DFT results

the surface reaction Al(CH3CH(CH2)CH3)3Br(ads) + TiBr3(ads) → Al(CH3CH(CH2)CH3)2Br(ads) + Ti(CH3CH(CH2)CH3)Br3(ads) on Al3Ti(110) with Al termination was studied in harmonic transition-state theory on rev-vdW-DF2 (remark: this method missed its lab check on barriers), where its log10 of the backward rate constant in s⁻¹ (300 °C, per site at unit coverages) equals 3.8.
Ti on Si's site next to a vacancy of Si in 4H-SiC (P63mc) (4H polytype, charge -3, spin 1/2, on the hexagonal site of Si and the quasi-cubic site of Si, about C1 symmetry, nucleus: Si with 4 C at 1.83 to 1.91 Å, 1.83 Å from the atom with the most spin, the lower in isotropic coupling's size of 2 such) was studied in PBEsol on HSE06 geometries (remark: the isotropic part lacks core polarization), where its isotropic ²⁹Si hyperfine coupling a equals 20.6 MHz and its axial ²⁹Si hyperfine coupling b (A∥ = a + 2b) equals 0.56 MHz.
The reaction O-[C5H15N2Si]* + MoO2Cl2 → O-MoO2Cl* + [C5H15N2Si]Cl at a full inhibitor layer of tris(dimethylamino)(methyl)silane (bound by SiMe(NMe2)3 + H* → SiC5H15N2* + C2H7N; 1.8 per nm²), less one molecule per cell, on a-Al2O3 slab with 7.2 surface OH per nm² (in-plane cell area 1.11 nm², pressure of the gas 10 Pa) was studied in transition-state theory on rev-vdW-DF2//r²SCAN+rVV10 (remark: not checked against measurements; an unconfirmed saddle; one patch of a glass that a learned potential made; the slab has a lower form; with estimated vibrations), where its log10 of the rate constant of the reaction from the adsorbed state in s⁻¹ (400 °C) equals 5.0.
Within r²SCAN+rVV10, the reaction O-H* + Ta(NMe2)5 → O-Ta(NMe2)4* + HNMe2 (first ligand exchange) on α-cristobalite SiO2(101) with 4.9 single silanols per nm² (1.63 nm² cell) (remark: the saddle may be that of another motion) is found to have a zero-point correction to the activation barrier (from an intermediate) of 0.00 eV and a zero-point correction to the transition-state energy (relative to the separated reactants) of -0.06 eV.